Computed values

- a free-standing (100) film of 8 cation layers cut from cubic (Fm-3m) ZrO2, bare, held to its symmetry: one-shot HSE06 on r²SCAN+rVV10 orbitals and geometries (remark: not checked against measurements; keeps its phase only while its symmetry is held; the k-mesh can miss a band edge) two-surface average ionization energy (IE) 7.70 eV, mean electron affinity of the two faces 3.80 eV, calculated Eg (counting any surface states) 3.90 eV
- free-standing (011)-oriented film of polar orthorhombic HfO2 (Pmn21, 5 cation layers thick), indexed on a 3.4 × 5.1 × 3.8 Å cell, in-plane lattice relaxed, with areas as cut, bare, faces named by its polarization as cut: one-shot HSE06 on r²SCAN+rVV10 orbitals and geometries (remark: not checked against measurements; the film left that phase as it relaxed, and what it became depends on the search; the k-mesh can miss a band edge) ionization energy (IE) of the surface toward which the polarization points 7.66 eV, IP on the negative side of the polarization 7.66 eV, EA of the positively polarized surface 2.25 eV, electron affinity E_vac − EC on the side with negative bound polarization charge 2.25 eV, calculated Eg (counting any surface states) 5.41 eV
- free-standing (110) slab of polar orthorhombic (Pca21) Hf0.5Zr0.5O2 with 8 cation layers, polar axis c, Hf and Zr in alternate planes, with 1 × (3 O replaced by 2 N) on each face per 37 Å² cell: one-shot HSE06 on r²SCAN+rVV10 orbitals and geometries (remark: not checked against measurements; the k-mesh can miss a band edge) ionization potential (IP) at the face with the higher vacuum level 5.94 eV, ionisation energy on the lower-vacuum-level side 5.59 eV, electron affinity Eea of the termination with the higher vacuum energy 1.50 eV, electron affinity relative to the lower of the film's two vacuum levels 1.16 eV, calculated Eg (counting any surface states) 4.43 eV